DFT results

When the Ti-C pair (Ti on Mo's site and interstitial C) in Mo (Im-3m) (108-site supercell, 3.52 Å apart, sharing 2 host neighbours, C beside 6 Mo) is calculated with r²SCAN, the nearest C–Mo separation is 1.95 Å.